First-principles data

At the hybrid DFT (HSE06) level, GdCuO2 (space group P63/mmc) shows an atomic volume of 16.1 Å³ per atom. According to WC, Na2FeBr4 (space group Cmmm) (remark: doubtful: it includes the strain energy of another functional's geometry) has a ΔH_f of -1.15 eV per atom. At the hybrid DFT (HSE06) level, Ge₂Zn₃O₅ (space group No. 8) (remark: doubtful: two programs disagree under PBEsol) shows an atomic volume of 14.1 Å³ per atom. According to rVV10, 1T-VSe₂ ((0001) plane strained biaxially by -1.6%) has a calculated band gap E_g of 0.00 eV. At the DFT (r2SCAN) level, Cs₃Au₂Cl (space group No. 71) (remark: without LO-TO splitting) shows an ω_max(Γ) of 111 cm⁻¹. According to PET-OMat-S (machine-learned potential), Pb4Sn2SeSTe4 (space group Cm) has an atomic volume of 32.5 Å³ per atom. At the MACE-MPA-0 (machine-learned potential) level, HfPd₄Au (space group No. 216) shows a ΔH_f of -0.42 eV per atom. According to optB88-vdW, Ni₂AuCu₃ (space group No. 123) has a density of states within about 0.2 eV of the Fermi energy of 0.697 states/eV per atom. At the PET-OMAD-S (machine-learned potential) level, Pd₃Mg (space group No. 139) shows an atomic volume of 14.9 Å³ per atom. According to PET-OMAD-S (machine-learned potential), NbW (space group No. 129) has a Voigt–Reuss–Hill shear modulus of 71.53 GPa, a modulus of elasticity (Hill average) of 192.8 GPa, an elastic tensor component C11 of 323.3 GPa, an elastic tensor component C12 of 162.9 GPa, an elastic tensor component C13 of 154.4 GPa and an elastic tensor component C33 of 306.8 GPa. According to DFT (PBEsol), In₃GaN₄ (space group No. 215) (remark: without LO-TO splitting) has an ω_max(Γ) of 597 cm⁻¹. At the DFT (r2SCAN) level, KSe₈ (space group No. 139) (remark: without LO-TO splitting) shows an ω_max(Γ) of 371 cm⁻¹. According to DFT (PBEsol), L21 GdPd₂In ((001) in-plane biaxial strain of +2%, no out-of-plane cell relaxation) has a lowest ω_opt(Γ) (< 0 if imaginary) of 58.32 cm⁻¹. According to SevenNet-l3i5 (machine-learned potential), LuPt (space group Cmcm) has an atomic volume of 21.1 Å³ per atom. According to DFT (LDA), ScCoNi₂B₂ (space group No. 66) (remark: doubtful: it includes the strain energy of another functional's geometry) has a ΔH_f of -0.63 eV per atom. At the DFT (LDA) level, TaNbAsP (space group No. 25) shows a density of states within about 0.2 eV of the Fermi energy of 0.098 states/eV per atom. At the hybrid DFT (HSE06) level, beta-BeO shows a calculated band gap E_g of 9.05 eV. When BeO (wurtzite, P63mc) is measured, the band gap is 10.5 eV (approximate value). According to MACE-MPA-0 (machine-learned potential), In2Al3AsBi4 (space group R3m) (remark: without LO-TO splitting) has an ω_max(Γ) of 249 cm⁻¹. According to GFN1-xTB (tight binding), Ag₉Au (space group No. 123) has an atomic volume of 19.0 Å³ per atom. According to HSE06+D3(BJ), TiBr₂Cl (space group No. 1) has a calculated band gap E_g of 2.29 eV. According to DFT (r2SCAN), NiIn₂ (space group No. 225) has an a-axis length of 6.170 Å, a calculated density of 8.153 g/cc, an average nearest-neighbor distance ⟨d_NN⟩ of 2.672 Å and a mean bond length at the Ni site for 8-fold coordination of 2.672 Å. At the MACE-MPA-0 (machine-learned potential) level, Zn₂HgSe₃ (space group No. 24) (remark: without LO-TO splitting) shows an ω_max(Γ) of 196 cm⁻¹. According to r2SCAN+D3(BJ)-ATM, CdGa4P4Se (space group R3m) (+5.4% shear strain between [1-100] and [11-20]) has a strain energy per atom of 9.905 meV atom⁻¹ and a shear stress σ_s of 2.743 GPa. At the DFT (PBEsol) level, W₂NiPt (space group No. 47) (using the W₂RuPt cell parameters) shows a room-temperature resistivity of 33.9 μΩ·cm.